{"formula": "product complex of the gas-phase abstraction Pt(CH3)2(cod) + OH → Pt(cyclo[CH2CH2CHCHCH2CHCHCH])(CH3)2 + H2O", "case": "doublet; cod: 1,5-cyclooctadiene", "xc": "PW6B95-D3(BJ)//ωB97X-D3(BJ)", "remark": "not checked against measurements", "ΔH(298 K) relative to separated reactants [kJ/mol]": -142.4}
{"formula": "intermediate species in the vapor-phase ligand exchange of WCl₆ with BH₃ producing WHCl₅ and BH₂Cl", "case": "singlet, both breaking and forming bonds present", "xc": "r2SCAN-D4//ωB97X-D3(BJ)", "remark": "not checked against measurements", "ΔH(298 K) relative to separated reactants [kJ/mol]": -42.8}
{"formula": "intermediate species in the vapor-phase ligand exchange of ScCl₃ with BH₃ producing ScHCl₂ and BH₂Cl", "case": "singlet, both breaking and forming bonds present", "xc": "r2SCAN-D4//ωB97X-D3(BJ)", "remark": "not checked against measurements", "ΔH(298 K) relative to separated reactants [kJ/mol]": -123.8}
{"formula": "reactant complex of the gas-phase reaction Mo(cyclo[CH2CHCHCHCHCHCH])(CO)2 + SiH(OSiH3)3 → MoH(cyclo[CH2CHCHCHCHCHCH])(Si(OSiH3)3)(CO)2", "case": "singlet; second reactant: a molecular model of a hydride; surface modeled: silica", "xc": "r2SCAN-D4//ωB97X-D3(BJ)", "remark": "not checked against measurements", "ΔH(298 K) relative to separated reactants [kJ/mol]": -81.6}